Simulation summary

[rev-vdW-DF2] α-cristobalite SiO2(101) with 4.9 single silanols per nm², band of the antisymmetric C-H stretch of CH3 bonded to C (6 modes per cell) at the reacting site after the step O-H* + Hf(NEtMe)4 → O-Hf(NEtMe)3* + HNEtMe, 1.6 nm² cell (remark: not checked against measurements; the product may have lower forms): absolute IR intensity A per cell (E-field perpendicular to the surface) = 42 km/mol
[r²SCAN+rVV10] Si(110) with adsorbed H covering the rest of the surface, band of the rock of SiH3 bonded to Si (mixed with the motion of the slab's own bonds; 2 modes per cell) at the reacting site after the step SiH4(g) → SiH3* + H* (at two bonded surface atoms (bare Si and bare Si)), 1.3 nm² cell (remark: not checked against measurements; this method's intensities are noisy on Si and Ge, and weak ones by twofold or more; the product may have lower forms): absolute IR intensity A per cell (E-field perpendicular to the surface) = 0.6 km/mol